MgO₈Te₃ in C2/c | DFT-r2SCAN | ΔE(VB1–VB2) 0.00 eV
CaH₆LiRh in F-43m | DFT-r2SCAN | ΔE(VB1–VB2) 0.00 eV
B₂O₆PbZr in R-3c | DFT-r2SCAN | ΔE(VB1–VB2) 0.00 eV
Na2PtRh2O6 in C2/m | DFT-r2SCAN | ΔE(VB1–VB2) 0.14 eV
C₁₆H₁₆O₃ in P-1 | r2SCAN+rVV10 | ΔE(VB1–VB2) 0.00 eV
LiNa₄O₆Re in C2/m | DFT-r2SCAN | ΔE(VB1–VB2) 0.03 eV
NaAgPbF6 in P42nm | DFT-r2SCAN | ΔE(VB1–VB2) 0.00 eV
brucite H₂MgO₂ in P-3m1 | r2SCAN+rVV10 | ΔE(VB1–VB2) 0.00 eV
GeBrF in P21/m | r2SCAN+rVV10 | ΔE(VB1–VB2) 0.24 eV
CsGeRbSSe₂ in C2/m | r2SCAN+rVV10 | ΔE(VB1–VB2) 0.05 eV
PbCl2-type ThS2 in Pnma | DFT-r2SCAN | ΔE(VB1–VB2) 0.05 eV
CuOSY in Pmmn | DFT-r2SCAN | ΔE(VB1–VB2) 0.23 eV
HfZrO4 in I41/a | DFT-r2SCAN | ΔE(VB1–VB2) 0.00 eV
NaLaScNbO6 in C2/m | DFT-r2SCAN | ΔE(VB1–VB2) 0.07 eV
Cs₃ErTe₆Y₂ in C2/m | r2SCAN+rVV10 | ΔE(VB1–VB2) 0.00 eV
Rb3AlBi2 in Ibam | r2SCAN+rVV10 | ΔE(VB1–VB2) 0.13 eV
SrTe in P6₃/mmc | r2SCAN+rVV10 | ΔE(VB1–VB2) 0.00 eV
Fr2TeCl4 in I4/mmm | r2SCAN+rVV10 | ΔE(VB1–VB2) 1.19 eV
B₂BiO₆Sc in R-3 | DFT-r2SCAN | ΔE(VB1–VB2) 0.81 eV
As₂BK₂Rb in C2/c | r2SCAN+rVV10 | ΔE(VB1–VB2) 0.06 eV
AgMnO4 in P21/c | DFT-r2SCAN | ΔE(VB1–VB2) 0.00 eV
C36H28N2NiO2 in P-1 | r2SCAN+rVV10 | ΔE(VB1–VB2) 0.49 eV
chalcopyrite AlCuS₂ in I-42d | DFT-r2SCAN | ΔE(VB1–VB2) 0.09 eV
Se₂SnSr in Pmc2₁ | r2SCAN+rVV10 | ΔE(VB1–VB2) 0.28 eV